{"compound": "quadruple perovskite calcium copper ruthenate", "method": "r2SCAN", "Ca 3d partial density of states at the Fermi level per eV per Ca atom": 0.042, "Cu 3d partial density of states at the Fermi level per eV per Cu atom": 0.072, "Ru 4d partial density of states at the Fermi level per eV per Ru atom": 1.00, "O 2p partial density of states at the Fermi level per eV per O atom": 0.14}
{"compound": "monoclinic Ag3 F1 O1", "space_group": "C2/m, #12", "method": "r2SCAN", "Ag 4d partial density of states at the Fermi level per eV per Ag atom": 0.053, "O 2p partial density of states at the Fermi level per eV per O atom": 0.14, "F 2p partial density of states at the Fermi level per eV per F atom": 0.018}
{"compound": "YTi2Co3", "space_group": "P4/mmm", "method": "r2SCAN", "Y 4d partial density of states at the Fermi level per eV per Y atom": 0.33, "Ti 3d partial density of states at the Fermi level per eV per Ti atom": 0.40, "Co 3d partial density of states at the Fermi level per eV per Co atom": 0.14}
{"compound": "orthorhombic CaNiOs₂O₈ (calcium nickel osmium oxide)", "space_group": "Cmmm, #65", "method": "r2SCAN+U", "Ca 3d partial density of states at the Fermi level per eV per Ca atom": 0.034, "Ni 3d partial density of states at the Fermi level per eV per Ni atom": 0.090, "Os 5d partial density of states at the Fermi level per eV per Os atom": 0.89, "O 2p partial density of states at the Fermi level per eV per O atom": 0.16}
{"compound": "Rh4BiSb12", "space_group": "Im-3", "method": "r2SCAN", "Rh 4d partial density of states at the Fermi level per eV per Rh atom": 0.13, "Bi 6s partial density of states at the Fermi level per eV per Bi atom": 0.015, "Bi 6p partial density of states at the Fermi level per eV per Bi atom": 1.40, "Sb 5s partial density of states at the Fermi level per eV per Sb atom": 0.025, "Sb 5p partial density of states at the Fermi level per eV per Sb atom": 0.17}
{"compound": "orthorhombic intermetallic Sc₈Ru₂Pd", "space_group": "Imm2, #44", "method": "r2SCAN", "Sc 3d partial density of states at the Fermi level per eV per Sc atom": 1.11, "Ru 4d partial density of states at the Fermi level per eV per Ru atom": 0.24, "Pd 4d partial density of states at the Fermi level per eV per Pd atom": 0.18}
{"compound": "orthorhombic intermetallic Ir₂PtZn₈", "space_group": "Cmmm, #65", "method": "r2SCAN", "Ir 5d partial density of states at the Fermi level per eV per Ir atom": 0.73, "Pt 5d partial density of states at the Fermi level per eV per Pt atom": 0.19, "Zn 3d partial density of states at the Fermi level per eV per Zn atom": 0.010}
{"compound": "tetragonal intermetallic Y₅Cu₄In", "space_group": "P4/mmm, #123", "method": "r2SCAN", "Y 4d partial density of states at the Fermi level per eV per Y atom": 0.83, "Cu 3d partial density of states at the Fermi level per eV per Cu atom": 0.11, "In 5s partial density of states at the Fermi level per eV per In atom": 0.021, "In 5p partial density of states at the Fermi level per eV per In atom": 0.37}